Crystal; System; Functional; Remark; Initial-state Ga 1s binding energy relative to the average for gallium in the defect-free film [eV]; Initial-state Ga 1s core-level binding energy shift relative to the same atom in the defect-free structure [eV]
amorphous InGaZnO₄ with a low mass density of 5.24 g cm⁻³; "Ga atom (neighbours O at 1.80, 1.85, 1.86 and 1.87 Å; nearest metal Zn at 2.98 Å; 2.5 Å from the defect) at interstitial H (charge +1; as a hydroxyl; nearest metals Ga at 2.4 Å, Ga at 2.5 Å, Zn at 2.9 Å, Zn at 3.1 Å and Ga at 3.2 Å)"; r²SCAN; "not checked against measurements; a learned potential made the glass; without the cell's charged background, about 0.2 eV higher per unit of positive charge; with the core hole its sign may differ"; 0.04; 0.44
amorphous gallium zinc oxide with an atomic Ga:Zn ratio of 1:1; "Ga atom (bonded to 4 O; 3.93 Å from the defect) at an O vacancy (charge +2; the missing O was bonded to 1 Ga and 3 Zn; nearest metals Ga at 2.1 Å, Zn at 2.2 Å, Zn at 2.2 Å, Zn at 2.2 Å and Ga at 3.0 Å)"; r²SCAN; "not checked against measurements; a learned potential made the glass; includes a lasting rearrangement of the glass; without the cell's charged background, about 0.2 eV higher per unit of positive charge; with the core hole its sign may differ"; 0.32; 0.21
In-Ga-Zn oxide (amorphous, 1:4:1 metal atomic ratio); "Ga atom (bonded to 4 O; 2.42 Å from the defect) at an O vacancy holding two H (charge +2; as one H on metal and a hydroxyl; the missing O was bonded to 1 In and 2 Ga; nearest metals Ga at 1.6 Å, Ga at 2.0 Å, In at 2.6 Å, Ga at 3.2 Å and Ga at 3.3 Å)"; r²SCAN; "not checked against measurements; a learned potential made the glass; without the cell's charged background, about 0.2 eV higher per unit of positive charge; with the core hole its sign may differ"; -0.07; 0.24
amorphous In-Ga oxide (In:Ga = 1:5); "Ga atom (bonded to 4 O; 2.77 Å from the defect) at interstitial H (charge +1; as a hydroxyl; nearest metals Ga at 2.5 Å, Ga at 2.5 Å, Ga at 2.7 Å, Ga at 2.8 Å and Ga at 3.1 Å)"; r²SCAN; "not checked against measurements; a learned potential made the glass; without the cell's charged background, about 0.2 eV higher per unit of positive charge; with the core hole its sign may differ"; 0.22; 0.10
In-Ga-Zn oxide (amorphous, 2:3:1 metal atomic ratio); "Ga atom (bonded to 4 O; 2.76 Å from the defect) at interstitial H (charge -1; as H on metal; nearest metals Ga at 1.8 Å, In at 2.0 Å, Ga at 2.8 Å, Ga at 3.0 Å and Ga at 3.2 Å)"; r²SCAN; "not checked against measurements; a learned potential made the glass; usually not the lowest form at this charge; without the cell's charged background, about 0.2 eV higher per unit of positive charge; with the core hole its sign may differ"; -0.10; 0.04
In-Ga-Zn oxide (amorphous, 1:1:2 metal atomic ratio); "Ga atom (bonded to 4 O; 3.46 Å from the defect) at an O vacancy (charge +2; the missing O was bonded to 2 In and 2 Zn; nearest metals In at 2.0 Å, Zn at 2.4 Å, In at 2.5 Å, Zn at 3.2 Å and Zn at 3.3 Å)"; r²SCAN; "not checked against measurements; a learned potential made the glass; includes a lasting rearrangement of the glass; without the cell's charged background, about 0.2 eV higher per unit of positive charge; with the core hole its sign may differ"; 0.01; 0.37
amorphous In-Ga-Zn oxide (In:Ga:Zn = 4:1:1); "Ga atom (with a share of the trapped electrons; neighbours O at 1.86, 1.86 and 1.92 Å; nearest metal In at 2.61 Å; 2.62 Å from the defect) at an O vacancy holding one H (charge -1; as H on metal; the missing O was bonded to 3 In and 1 Ga; nearest metals In at 2.2 Å, In at 2.2 Å, Ga at 2.6 Å, In at 2.9 Å and In at 3.0 Å)"; r²SCAN; "not checked against measurements; a learned potential made the glass; metals trap two of the electrons, and in HSE06 such forms are almost never as stable as charge +1; includes a lasting rearrangement of the glass; without the cell's charged background, about 0.2 eV higher per unit of positive charge; with the core hole its sign may differ"; 0.15; 0.17
In-Ga-Zn oxide (amorphous, 1:2:1 metal atomic ratio); "Ga atom (bonded to 4 O; 2.39 Å from the defect) at interstitial H (charge +1; as a hydroxyl; nearest metals Zn at 2.4 Å, Ga at 2.4 Å, In at 2.4 Å, Ga at 2.8 Å and In at 2.8 Å)"; r²SCAN; "not checked against measurements; a learned potential made the glass; without the cell's charged background, about 0.2 eV higher per unit of positive charge; with the core hole its sign may differ"; 0.41; 0.23
amorphous In-Ga-Zn oxide (In:Ga:Zn = 5:1:6); "Ga atom (bonded to 4 O; 2.91 Å from the defect) at an O vacancy (charge +2; the missing O was bonded to 1 In, 1 Ga and 2 Zn; nearest metals In at 2.2 Å, Zn at 2.6 Å, Zn at 2.8 Å, Ga at 2.9 Å and Zn at 3.0 Å)"; r²SCAN; "not checked against measurements; a learned potential made the glass; the structure isn't a minimum in HSE06; without the cell's charged background, about 0.2 eV higher per unit of positive charge; with the core hole its sign may differ"; 0.01; 0.18
amorphous In-Ga-Zn oxide (In:Ga:Zn = 1:3:2); "Ga atom (bonded to 4 O; 3.40 Å from the defect) at an O vacancy holding one H (charge -1; as H on metal; the missing O was bonded to 2 Ga and 1 Zn; nearest metals Zn at 1.2 Å, Ga at 1.8 Å, Ga at 2.2 Å, Zn at 3.1 Å and Zn at 3.6 Å)"; r²SCAN; "not checked against measurements; a learned potential made the glass; metals trap two of the electrons, and in HSE06 such forms are almost never as stable as charge +1; includes a lasting rearrangement of the glass; without the cell's charged background, about 0.2 eV higher per unit of positive charge; with the core hole its sign may differ"; 0.20; 0.45
In-Ga-Zn oxide (amorphous, 1:1:4 metal atomic ratio); "Ga atom (neighbours O at 1.83, 1.89, 2.01 and 2.16 Å; H at 1.58 Å; nearest metal In at 2.90 Å; 1.58 Å from the defect) at an O vacancy holding one H (charge +1; as H on metal; the missing O was bonded to 1 Ga and 3 Zn; nearest metals Ga at 1.7 Å, Zn at 1.9 Å, Zn at 2.5 Å, Zn at 2.6 Å and Zn at 3.2 Å)"; r²SCAN; "not checked against measurements; a learned potential made the glass; includes a lasting rearrangement of the glass; without the cell's charged background, about 0.2 eV higher per unit of positive charge; with the core hole its sign may differ"; 0.46; 0.19
amorphous In-Ga-Zn oxide (In:Ga:Zn = 2:1:2); "Ga atom (neighbours O at 1.81, 1.83 and 1.86 Å; H at 1.66 Å; nearest metal Zn at 3.02 Å; 1.63 Å from the defect) at an O vacancy holding one H (charge +1; as H on metal; the missing O was bonded to 1 In, 1 Ga and 1 Zn; nearest metals Ga at 1.6 Å, Zn at 2.0 Å, In at 2.4 Å, Zn at 3.5 Å and Zn at 3.7 Å)"; r²SCAN; "not checked against measurements; a learned potential made the glass; without the cell's charged background, about 0.2 eV higher per unit of positive charge; with the core hole its sign may differ"; 0.60; 0.69
amorphous indium gallium oxide with an atomic In:Ga ratio of 1:1; "Ga atom (bonded to 5 O; 2.70 Å from the defect) at interstitial H (charge -1; as a hydroxyl; nearest metals Ga at 2.4 Å, Ga at 2.5 Å, In at 2.7 Å, In at 2.7 Å and Ga at 2.7 Å)"; r²SCAN; "not checked against measurements; a learned potential made the glass; metals trap two of the electrons, and in HSE06 such forms are almost never as stable as charge +1; includes a lasting rearrangement of the glass; without the cell's charged background, about 0.2 eV higher per unit of positive charge; with the core hole its sign may differ"; 0.20; 0.11
Ga₂O₃ (amorphous); "Ga atom (bonded to 4 O; 1.57 Å from the defect) at an O vacancy holding one H (charge -1; as H on metal; the missing O was bonded to 3 Ga; nearest metals Ga at 1.3 Å, Ga at 1.6 Å, Ga at 2.6 Å, Ga at 3.5 Å and Ga at 3.5 Å)"; r²SCAN; "not checked against measurements; a learned potential made the glass; metals trap two of the electrons, and in HSE06 such forms are almost never as stable as charge +1; without the cell's charged background, about 0.2 eV higher per unit of positive charge; with the core hole its sign may differ"; -0.17; -0.01
amorphous gallium zinc oxide with an atomic Ga:Zn ratio of 2:1; "Ga atom (bonded to 4 O; 4.00 Å from the defect) at an O vacancy (charge 0; the missing O was bonded to 3 Ga; nearest metals Ga at 1.4 Å, Ga at 1.6 Å, Ga at 2.3 Å, Ga at 3.4 Å and Zn at 3.4 Å)"; r²SCAN; "not checked against measurements; a learned potential made the glass; with the core hole its sign may differ"; -0.34; -0.07
In-Ga-Zn oxide (amorphous, 2:1:1 metal atomic ratio); "Ga atom (bonded to 4 O; 2.90 Å from the defect) at interstitial H (charge -1; as a hydroxyl; nearest metals Zn at 2.4 Å, Ga at 2.9 Å, In at 2.9 Å, In at 2.9 Å and In at 3.0 Å)"; r²SCAN; "not checked against measurements; a learned potential made the glass; it may ionize in a larger cell; metals trap two of the electrons, and in HSE06 such forms are almost never as stable as charge +1; without the cell's charged background, about 0.2 eV higher per unit of positive charge; with the core hole its sign may differ"; -0.20; -0.06